Calculated properties

formula; symmetry; system; method; remark; result
α-silver gallium oxide; R3̄m; bromine substitutional on oxygen, dopant: Br, 25%; DFT (r2SCAN); -; computed gap between the highest occupied and lowest unoccupied levels 0.000 eV
tetragonal indium monoxide; I4/mmm; lead substitutional on indium, dopant: Pb, 5.56%; DFT (LDA); -; computed gap between the highest occupied and lowest unoccupied levels 0.000 eV
epsilon-FeSi; P213; V substituting for Fe, 1 in 16; DFT (r2SCAN); doubtful: the moment doesn't fit the electron count, so bands are partly filled on this k-mesh; computed gap between the highest occupied and lowest unoccupied levels 0.000 eV
monoclinic SrMoGeO₅; C2/c; -; HISS; -; "computed gap between the highest occupied and lowest unoccupied levels 2.302 eV; highest spin magnetic moment among all atomic sites 1.245 Bohr magnetons"
orthorhombic BaSrSi; Pnma; -; DFT (PBEsol); -; computed gap between the highest occupied and lowest unoccupied levels 0.000 eV
monoclinic HfSn₃S₈; Pm; neutral tin vacancy (site 1 of 3), periodic cell with 24 atoms; optB88-vdW; -; computed gap between the highest occupied and lowest unoccupied levels 0.000 eV
monoclinic BaSb₂P; C2/m; rubidium substitutional on barium, site fraction 1/8; WC; -; computed gap between the highest occupied and lowest unoccupied levels 0.000 eV
tetragonal Cu₂CdSnTe₄; I4̄2m; iron substitutional on cadmium, site fraction 1/4; vdW-DF2; doubtful: the moment doesn't fit the electron count, so bands are partly filled on this k-mesh; computed gap between the highest occupied and lowest unoccupied levels 0.000 eV
orthorhombic Sr₁₁LuO₂₄; Amm2; -; HISS; -; "computed gap between the highest occupied and lowest unoccupied levels 3.995 eV; highest spin magnetic moment among all atomic sites 0.502 Bohr magnetons"
tetragonal ScSbO₄; I4₁md; tin substitutional on antimony, site fraction 1/4; DD-RSH-CAM; -; "computed gap between the highest occupied and lowest unoccupied levels 2.062 eV; net μ_spin per cell 1 Bohr magnetons; highest spin magnetic moment among all atomic sites 0.368 Bohr magnetons"
orthorhombic copper metasilicate; Pmma; silver substitutional on copper, site fraction 1/8; hybrid DFT (HSE06); not the ground state; "computed gap between the highest occupied and lowest unoccupied levels 2.683 eV; net μ_spin per cell 6 Bohr magnetons; highest spin magnetic moment among all atomic sites 0.780 Bohr magnetons"
alpha-copper indium diselenide; -; yttrium substitutional on indium, site fraction 1/8; BEEF-vdW; -; computed gap between the highest occupied and lowest unoccupied levels 0.015 eV
4H-Ge; P63/mmc; Zn substituting for Ge (site 2 of 2), 1 in 32; GFN1-xTB (tight binding); -; computed gap between the highest occupied and lowest unoccupied levels 0.000 eV
trigonal Ga₃AlSe₂S₂; P3m1; neutral gallium-on-selenium antisite defect (site 1 of 2), periodic cell with 32 atoms; HSE06+D3(BJ); doubtful: the moment doesn't fit the electron count, so bands are partly filled on this k-mesh; "computed gap between the highest occupied and lowest unoccupied levels 0.000 eV; net μ_spin per cell 1.5 Bohr magnetons; highest spin magnetic moment among all atomic sites 0.262 Bohr magnetons"
haydeeite (MgH₆Cu₃O₆Cl₂); -; neutral copper vacancy, periodic cell with 36 atoms; HISS; -; "computed gap between the highest occupied and lowest unoccupied levels 0.910 eV; net μ_spin per cell 3 Bohr magnetons; highest spin magnetic moment among all atomic sites 0.798 Bohr magnetons"
alpha-gallium oxide; R3̄c; gold substitutional on gallium, dopant: Au, 25%; DFT (PBEsol); -; computed gap between the highest occupied and lowest unoccupied levels 0.087 eV
KNaOsCl6; P312; Pb substituting for Na, 1 in 6; r2SCAN+rVV10; doubtful: the cells may differ in a second way, such as a distortion that only some of them made, so their differences needn't come from the stated change; computed gap between the highest occupied and lowest unoccupied levels 0.000 eV
GeSb2Te4; R3m; Rh substituting for Sb (site 1 of 2), 1 in 8; optPBE-vdW; -; computed gap between the highest occupied and lowest unoccupied levels 0.062 eV
tetragonal germanium telluride; P4/m; -; HSE12s; -; computed gap between the highest occupied and lowest unoccupied levels 0.000 eV
monoclinic Cd₃HgSe₂Te₂; Cm; -; DFT (PBEsol); -; computed gap between the highest occupied and lowest unoccupied levels 0.093 eV
orthorhombic InGa₅As₃Sb₃; Pmm2; neutral arsenic vacancy (site 3 of 3), periodic cell with 24 atoms; r2SCAN+D3(BJ)-ATM; -; computed gap between the highest occupied and lowest unoccupied levels 0.000 eV
monoclinic In₆GaP₄As₃; Cm; sulfur substitutional on arsenic (next to 4 In), site fraction 1/9; DFT (PBEsol); -; computed gap between the highest occupied and lowest unoccupied levels 0.000 eV
CuHg2AlS4; I-4; In substituting for Hg (site 2 of 2), 1 in 10; PBEsol+D3(BJ); -; computed gap between the highest occupied and lowest unoccupied levels 0.000 eV
rhombohedral CdHg₂ZnS₄; R3m; aluminum substitutional on zinc, site fraction 1/4; optB88-vdW; -; computed gap between the highest occupied and lowest unoccupied levels 0.000 eV
tetragonal ordered Cd₀.₇₅Hg₀.₂₅Te; I4̄2m; bismuth substitutional on tellurium, site fraction 1/16; DD-RSH-CAM; -; "computed gap between the highest occupied and lowest unoccupied levels 0.000 eV; highest spin magnetic moment among all atomic sites 0.256 Bohr magnetons"
Ba2CuBiO6; I4/mmm; Au substituting for Cu, 1 in 4; HSEsol; -; computed gap between the highest occupied and lowest unoccupied levels 0.130 eV
tetragonal ordered In₀.₇₅Al₀.₂₅As; P4̄m2; neutral indium-on-arsenic antisite defect (next to 2 Al and 2 In), periodic cell with 32 atoms; DFT (PBEsol); -; computed gap between the highest occupied and lowest unoccupied levels 0.000 eV
1T-HfSe2; P-3m1; Mo substituting for Hf, 1 in 9; rVV10; doubtful: the moment doesn't fit the electron count, so bands are partly filled on this k-mesh; computed gap between the highest occupied and lowest unoccupied levels 0.000 eV
orthorhombic Na₂Ga₂GeSe₆; Fdd2; indium substitutional on germanium, site fraction 1/4; DD-r2SCANH; -; "computed gap between the highest occupied and lowest unoccupied levels 0.000 eV; highest spin magnetic moment among all atomic sites 0.173 Bohr magnetons"
rhombohedral silver indium selenide; R3̄m; -; BEEF-vdW; -; computed gap between the highest occupied and lowest unoccupied levels 0.000 eV
triclinic CdHg₇S₃Te₅; P1; -; hybrid DFT (HSE06); -; computed gap between the highest occupied and lowest unoccupied levels 0.104 eV
tiemannite (mercury selenide); -; lithium substitutional on mercury, site fraction 1/16; MS0; -; computed gap between the highest occupied and lowest unoccupied levels 0.000 eV